compound	symmetry	system	theory	remark	result
intermetallic RuAl	Pm3̄m	manganese diffusion via vacancies, replacing aluminum, with an aluminum-site vacancy as its partner	r2SCAN meta-GGA	not checked against measurements; activation energies built on it missed their lab check	3D migration barrier 4.17 eV; E_saddle,max (solute hops) − E_min (solute–vacancy pair) 4.17 eV
molybdenum silicide MoSi₂	I4/mmm	sodium diffusion via vacancies, replacing silicon, with a silicon-site vacancy as its partner	RPBE on r2SCAN geometries	not checked against measurements; activation energies built on it missed their lab check	migration energy in the (001) plane 0.98 eV; upper bound on the migration barrier for three-dimensional diffusion 1.73 eV; E_saddle,max (solute hops) − E_min (solute–vacancy pair) 0.21 eV
intermetallic Al₃Li	Pm3̄m	Liᵢ	RPBE	the same calculation in r2SCAN missed its lab check on diffusion in compounds	activation barrier for hopping 0.22 eV; Ea of diffusion including the defect formation energy, stoichiometric compound at 300 °C 2.19 eV
indium gallium zinc oxide InGaZnO₄	P2/m	Brᵢ migration, with its cations ordered, path: the lowest for long-range travel along one line, charge +1	DFT (PBEsol)	not checked against measurements	activation barrier for hopping 1.20 eV